Calculated properties

At the PBE0 level, triclinic KAlSeS [P1, no. 1] (remark: doubtful: it includes the strain energy of another functional's geometry) shows an energy relative to the ordered C2 structure of -1.456 meV per atom. According to hybrid DFT (HSE06), triclinic Y3LuS4Te2 [P-1, no. 2] (36% unlike-species pairs, P-1 ordering) (remark: doubtful: it includes the strain energy of another functional's geometry) has an energy relative to the ordered C2 structure of -0.066 meV per atom. At the MS-PBEl level, orthorhombic Hg2Sn2AsSb3 [Fmm2, no. 42] (remark: doubtful: it includes the strain energy of another functional's geometry) shows an energy relative to the ordered C2 structure of 11.55 meV per atom. According to PBE0, Li2PbSnS2Se2 [P2] (P2 order with 44% unlike pairs) (remark: doubtful: it includes the strain energy of another functional's geometry) has an energy relative to the ordered C2 structure of 5.268 meV per atom. At the hybrid DFT (HSE06) level, monoclinic ordered Zr0.5Ti0.5N [P2/m, no. 10] (remark: doubtful: it includes the strain energy of another functional's geometry) shows an energy relative to the ordered C2 structure of 23.40 meV per atom. At the r²SCAN0 level, Cu2ZnSnS2Se2 [P1] (P1 order with 67% unlike pairs) (remark: doubtful: it includes the strain energy of another functional's geometry) shows an energy relative to the ordered C2 structure of -2.169 meV per atom. At the hybrid DFT (HSE06) level, triclinic Ga2Al2PSb3 [P1, no. 1] (50% unlike-species pairs, P1 ordering) shows an energy relative to the ordered C2 structure of 0.000 meV per atom. At the hybrid DFT (HSE06) level, triclinic La2PdAuAg4 [P1, no. 1] (33% unlike-species pairs, P1 ordering) (remark: doubtful: it includes the strain energy of another functional's geometry) shows an energy relative to the ordered C2 structure of 3.499 meV per atom. According to hybrid DFT (HSE06), orthorhombic MgLi2SiS2Se2 [Fmm2, no. 42] (remark: doubtful: it includes the strain energy of another functional's geometry) has an energy relative to the ordered C2 structure of 4.380 meV per atom. According to DFT (r2SCAN), orthorhombic Li2Al2SeS3 [Amm2, no. 38] (50% unlike-species pairs, P1 ordering) has an energy relative to the ordered C2 structure of 132.5 meV per atom. According to WC, orthorhombic SrAu2GeS2Se2 [P21212, no. 18] (54% unlike-species pairs, P21212 ordering) (remark: doubtful: it includes the strain energy of another functional's geometry) has an energy relative to the ordered C2 structure of -1.385 meV per atom. At the DFT (PBEsol) level, SrAg2GeS2Se2 [P1] (P1 order with 56% unlike pairs) shows an energy relative to the ordered C2 structure of -0.071 meV per atom. At the SOGGA level, Cu2HgSnSe2Te2 [P1] (P1 order with 50% unlike pairs) (remark: doubtful: it includes the strain energy of another functional's geometry) shows an energy relative to the ordered C2 structure of 41.33 meV per atom. According to DFT (LDA), monoclinic Y3Sc3C2 [C2/m, no. 12] (61% unlike-species pairs, C2/m ordering) (remark: doubtful: it includes the strain energy of another functional's geometry) has an energy relative to the ordered C2 structure of -5.635 meV per atom. At the r²SCAN-L level, triclinic La4PdPt3Si4 [P1, no. 1] (P1-ordered) (remark: doubtful: it includes the strain energy of another functional's geometry) shows an energy relative to the ordered C2 structure of 0.243 meV per atom. According to hybrid DFT (HSE06), monoclinic SrMoWS6 [C2/c, no. 15] has an energy relative to the ordered C2 structure of -0.130 meV per atom. At the N12-SX level, triclinic Be2Ge2PSbAs2 [P1, no. 1] (67% unlike-species pairs, P1 ordering) (remark: doubtful: a label or description may not fit the structure that was computed) shows an energy relative to the ordered C2 structure of 0.000 meV per atom. At the SevenNet-l3i5+D3(BJ) (machine-learned potential) level, triclinic As2SO2 [P1, no. 1] (56% unlike-species pairs, P1 ordering) shows an energy relative to the ordered C2 structure of -13.69 meV per atom. According to PET-MAD-S 1.6 (machine-learned potential), orthorhombic MgCd2Te3 [C222, no. 21] (27% unlike-species pairs, C222 ordering) has an energy relative to the ordered C2 structure of 0.279 meV per atom. According to WC, triclinic HgZn2Cd2STe4 [P1, no. 1] (67% unlike-species pairs, P1 ordering) (remark: doubtful: it includes the strain energy of another functional's geometry) has an energy relative to the ordered C2 structure of -0.558 meV per atom. According to vdW-DF3-opt2, orthorhombic Hf3TaSiGe [Ama2, no. 40] (remark: doubtful: it includes the strain energy of another functional's geometry) has an energy relative to the ordered C2 structure of -1.007 meV per atom. At the hybrid DFT (HSE06) level, triclinic Ag2Ga2STe3 [P1, no. 1] (67% unlike-species pairs, P1 ordering) (remark: doubtful: it includes the strain energy of another functional's geometry) shows an energy relative to the ordered C2 structure of 0.014 meV per atom. At the hybrid DFT (HSE06) level, orthorhombic CuAgCdSiSe2Te2 [Ama2, no. 40] shows an energy relative to the ordered C2 structure of 7.052 meV per atom. According to DFT (r2SCAN), triclinic B5P2AsSb2 [P1, no. 1] (67% unlike-species pairs, P1 ordering) has an energy relative to the ordered C2 structure of 0.941 meV per atom. At the DFT (PBEsol) level, monoclinic Mg2Cd2TeSe3 [Cm, no. 8] shows an energy relative to the ordered C2 structure of 0.040 meV per atom. At the DFT (PBEsol) level, monoclinic Mg2Ge2P3As [C2, no. 5] (67% unlike-species pairs, P1 ordering) shows an energy relative to the ordered C2 structure of 0.001 meV per atom. At the DFT (PBEsol) level, triclinic Ag2Al2STe3 [P1, no. 1] (50% unlike-species pairs, P1 ordering) shows an energy relative to the ordered C2 structure of 0.001 meV per atom. At the DFT (PBEsol) level, triclinic Zn2Ge2PAs3 [P1, no. 1] (P1-ordered) shows an energy relative to the ordered C2 structure of 36.38 meV per atom. According to SCAN+rVV10, triclinic Cu4Ag2Al9 [P-1, no. 2] (remark: doubtful: it includes the strain energy of another functional's geometry) has an energy relative to the ordered C2 structure of -0.245 meV per atom.